Simulation summary

Compound & Symmetry & Case & Method & Remark & Result \\
\hline
gallium nitride & - & Ca–Mn defect pair ($\mathrm{Ca_{Ga}}$–$\mathrm{Mn_{Ga}}$), charge -1, spin 2, about Cs symmetry, nucleus: N with 1 Mn at 1.87 Å, 2 Ga at 1.91 Å and 1 Ca at 2.26 Å, 1.87 Å from the atom with the most spin & DD-PBE0 on HSE06 geometries & - & isotropic ¹⁴N hyperfine coupling a -0.77 MHz; axial ¹⁴N hyperfine coupling b (A∥ = a + 2b) -1.89 MHz; quadrupole coupling eQVzz/h of ¹⁴N -2.19 MHz; net spin on the atom (in its Voronoi cell) -0.030 electrons \\
phosphosilicate glass with one P to eight Si (modelled as Si32P4O74) & - & reaction P-O + CH3OH → P-OCH3 + H-O of one molecule with one P-O bond, at one 1.56 Å bond picked as typical, with the attacked P bonded to 4 O, and the leaving O to 1 P and 1 Si at an angle of 124° to the bond, at the transition state & r2SCAN+rVV10 & the glass is a bond-switching model; the highest of 2 saddles; the H passes by way of another atom; a higher saddle may lie on the way & Bader charge of the attacked P 3.74 e; Bader charge of the leaving O -1.58 e; Bader charge of the molecule's O -1.28 e; Bader charge of the transferred H 0.65 e \\
hydroxylated cubic bixbyite In$_2$O$_3$(111) (3.4 bridging OH/nm²) & - & F atom (in C5HF6O2; bonded to C; one of 6 alike) of reacted hexafluoroacetylacetone (enol) (split into C5HF6O2 (on In) and H (on O)), areal coverage of 0.56 per square nanometer & PBEsol ΔSCF on r2SCAN+rVV10 geometries & not checked against measurements; other products may be lower & core-level F 1s binding-energy shift (relative to F bonded to C in gaseous Hhfac, a mean over 6 such atoms) -2.01 eV \\
zinc-blende Si$_{0.5}$Ge$_{0.5}$ & F$\bar{4}$3m, no. 216 & Au-on-Si substitution ($\mathrm{Au_{Si}}$), atomically ordered alloy, global-minimum geometry for each charge state q & DFT (r2SCAN) & the spin is unsure; not checked against measurements & lowest principal value of the elastic dipole (positive if it expands the crystal) (charge 0) -3.7 eV; middle principal value of the elastic dipole (positive if it expands the crystal) (charge 0) 1.8 eV; highest principal value of the elastic dipole (positive if it expands the crystal) (charge 0) 10.2 eV \\
Si(100)-(2×1), with one H on each dimer atom & - & band of the bend of CH bonded to two C and Ru (mixed with the C-C stretch of CH bonded to two C and Ru; the 2nd highest in wavenumber of 5 such; 2 modes per cell) at the reacting site after the step Si-H* + Ru(EtCp)(dmpd) → Si-Ru(EtCp)* + Hdmpd (dmpd = 2,4-dimethylpentadienyl), 1.2 nm² cell & DFT (PBEsol) & not checked against measurements; the product may have lower forms; rough, from few k-points & infrared intensity (per cell, summed over both in-plane directions) 5.6 km/mol \\
non-crystalline GeSe$_2$ & - & one Kr atom, at the bottleneck of one simulation cell, centered 2.32 Å from the nearest atom of the unperturbed glass, shortest guest–host contact Kr···Se 3.37 Å & PBE0-D3(BJ) on r2SCAN+rVV10 geometries & not checked against measurements; a learned potential made the glass & barrier to permeation (highest point of the easiest path through the glass, relative to the free gas) 0.72 eV; barrier to diffusion (highest point of the easiest path through the glass, relative to the lowest site) 1.02 eV \\
an O vacancy holding one H in amorphous Sn-Zn oxide (Sn:Zn = 1:1) & - & mean over sites & DD-PBE0 & a learned potential made the glass; not checked against measurements; some of its traps are shallow in r2SCAN, and may ionise in a larger cell & transition level below conduction band (+1/-1) -0.18 eV; transition level below conduction band (+1/-1, after any downhill hop at each charge) -0.42 eV \\
low quartz (silica) & - & C–Zr defect pair ($\mathrm{C_{O}}$–$\mathrm{Zr_{Si}}$), charge +1, spin 1/2, about C1 symmetry, nucleus: O with 2 Si at 1.60 to 1.62 Å, 2.88 Å from the atom with the most spin & DD-PBE0 on HSE06 geometries & a lower, rearranged state exists & isotropic ¹⁷O hyperfine coupling a -7.09 MHz; axial ¹⁷O hyperfine coupling b (A∥ = a + 2b) -3.46 MHz; quadrupole coupling eQVzz/h of ¹⁷O -5.25 MHz; net spin on the atom (in its Voronoi cell) 0.019 electrons \\